How well do first-principles methods describe CoTa3S6 (P6322)?

### Lattice constant c
| source | value | notes |
|---|---|---|
| expt. | 11.932 Å | ordered 2s-NbS2 superstructure, X-ray powder diffraction |
| GGA-PBEsol | 11.49 Å | calculated |

### Band gap
| source | value | notes |
|---|---|---|
| expt. | 0 eV | metallic, no gap |
| GGA-PBEsol | 0.00 eV | calculated |
| r²SCAN | 0.00 eV | calculated |
| HSE | 0.00 eV | calculated |
| r2SCAN+rVV10 | 0.00 eV | calculated |
| RPBE | 0.00 eV | calculated |
| LAK | 0.00 eV | calculated |
| GGA-PBE | 0.00 eV | calculated |

### Lattice constant a
| source | value | notes |
|---|---|---|
| expt. | 5.74 Å | ordered 2s-NbS2 superstructure, X-ray powder diffraction |
| GGA-PBEsol | 5.67 Å | calculated |